| crystal | space group | system | method | result |
|---|---|---|---|---|
| ZrNb$_7$ | P2/m | -2.25% biaxial strain in the (100) plane | PBE | calculated band gap E$_g$ 0.00 eV |
| CoNi3Ge2Si2 | Pm | +1.5% biaxial strain in the (001) plane, other dimensions held | SevenNet-l3i5 (machine-learned potential) | strain energy per atom 6.141 meV per atom; average in-plane stress (tensile positive) 4.935 GPa |
| Cs$_2$AuAsI$_6$ | P4/mmm | - | r2SCAN | D$_{calc}$ 5.320 g/cm^3; ⟨d$_{NN}$⟩ 3.109 Å; unit cell dimension a 5.743 Å; length of lattice vector c 12.29 Å; average of the 6 shortest interatomic distances from the As site 2.873 Å |
| ZrSiSe | P4/nmm | - | MACE-MPA-0+D3(BJ) (machine-learned potential) | elastic constant C$_{44}$ 100.4 GPa; Poisson's ratio (Voigt–Reuss–Hill average) 0.194; longitudinal sound velocity v$_l$ (polycrystalline) 6.529 km s⁻¹; v$_t$ (polycrystal) 4.022 km s⁻¹; θ$_D$^el 505.8 K |
| PtAuSn$_8$ | C222 | +2.4% biaxial strain in the (010) plane | PBE | average volume per atom 26.4 Å^3/atom |
| Ag$_2$Cu$_2$TeO$_6$ | C2/m | on the lattice of Na2Cu2TeO6 | PBEsol | ⟨d$_{NN}$⟩ 2.021 Å; average of the 6 shortest interatomic distances from the Ag site 2.403 Å |
| NbZrTi$_2$O$_8$ | Pmm2 | - | PBEsol | formation energy per atom -3.01 eV/atom |
| Pt3GeSi | Cmcm | -2% biaxial strain in the (001) plane | PBE | average volume per atom 15.6 Å^3/atom |
| SnSiO4 | P63 | - | PBEsol | D$_{calc}$ 3.034 g/cm^3; ⟨d$_{NN}$⟩ 1.674 Å; unit cell dimension a 5.324 Å; length of lattice vector c 9.402 Å; average of the 4 shortest interatomic distances from the Sn site 1.930 Å |
| tungsten disulfide | - | free-standing 2D crystal | LDA | conduction band minimum below the vacuum level 3.94 eV |
| Cd$_2$HgS$_3$ | P3m1 | +2% biaxial strain in the (0001) plane | Stillinger-Weber (force field) | strain energy per atom 7.783 meV per atom; average in-plane stress (tensile positive) 2.451 GPa |
| ordered Ge$_{0.5}$Si$_{2.5}$N$_4$ | Pm | - | PET-OMat-S (machine-learned potential) | average volume per atom 10.9 Å^3/atom |